DFT results

With r2SCAN+rVV10, we obtain for a surface Cu atom (bonded to O; 3.2 Å below the adsorbate-free surface's top heavy atom; one of 6 alike) beside reacted AlMe3 (split into CH3Al (on O), CH3 (on O) and CH3CuO (with CuO from the slab, with no bond to the surface)) on pristine Cu2O (111) facet (coverage 0.81 per nm²) (remark: another termination may be more stable; the surface is metastable, as it has a lower form; includes a rearrangement of the slab; other products may be lower) a copper–oxygen bond length of 1.95 Å.